When C₄H₂N₃O₄Rb (P2₁/c) is calculated with DFT-HSE06, the theoretical least direct gap is 5.01 eV and the theoretical band gap with spin-orbit coupling is 5.01 eV.
We ran DFT-HSE06 on RbCeMnO4 (Imma) and found that its theoretical least direct gap is 2.27 eV.
When LiTl₃Te₂Se₆ (C2/m) is calculated with DFT-HSE06, the theoretical least direct gap is 0.37 eV, the theoretical band gap with spin-orbit coupling is 0.18 eV and the theoretical least direct gap with spin-orbit coupling is 0.24 eV.
When BaYNb₆Cl₁₈ (R3) is calculated with DFT-r2SCAN, the theoretical least direct gap is 0.35 eV.
We ran DFT-HSE06 on Sc₂Ti₄O₉ (Cc) and found that its theoretical least direct gap is 2.18 eV.
We ran r2SCAN+rVV10 on KTl2NpBr6 (P21/c) and found that its theoretical least direct gap is 1.90 eV and its theoretical band gap with spin-orbit coupling is 1.71 eV.
We ran DFT-HSE06 on K₃NpV₂S₆ (C2/m) and found that its theoretical least direct gap is 0.41 eV.
We ran DFT-HSE06 on MgB₂C₂ (Pnnm) and found that its theoretical least direct gap is 2.61 eV and its theoretical band gap with spin-orbit coupling is 2.25 eV.
We ran DFT-HSE06 on SmGdV₂O₈ (I4̄m2) (remark: 4f levels left out) and found that its theoretical least direct gap is 4.48 eV.
We ran DFT-HSE06 on MnSb₂F₈ (C2/m) and found that its theoretical least direct gap is 5.23 eV and its theoretical band gap with spin-orbit coupling is 5.11 eV.
We ran DFT-r2SCAN on Ba₂(O₂)F₂ (C2/m) and found that its theoretical least direct gap is 3.86 eV.
When K₂RuF₅ (C2/m) is calculated with DFT-HSE06, the theoretical least direct gap is 2.73 eV.